Calculated properties

Crystal; System; Theory; Remark; Quadrupole coupling C_Q of ¹⁷O [MHz]
amorphous InGaZnO4 (a-InGaZnO4); "O atom (bonded to 1 Ga and 3 Zn; 3.10 Å from the defect) at an O vacancy (charge 0; the missing O was bonded to 2 In, 1 Ga and 1 Zn; nearest metals Ga at 1.4 Å, In at 2.0 Å, Zn at 2.5 Å, In at 2.7 Å and Zn at 3.2 Å)"; LAK on r2SCAN geometries; "such values missed their lab check; a learned potential made the glass"; -3.82